First-principles data

trigonal Ca2Pd4InSn(10-10) slab (P-3m1), 3.9 Å thick film by AM05 → work function 2.90 eV
monoclinic Ba8Pt3Pd2 (C2/m), neutral V_Pt defect (site 1 of 2), 26-atom supercell, referenced to the pure elements by HSE06 (remark: doubtful: it includes the strain energy of another functional's geometry) → formation energy 1.25 eV